Calculated properties

YSe2 (space group P4/nmm); r2SCAN meta-GGA; N(E) within ~0.4 eV of EF 0.141 states/eV per atom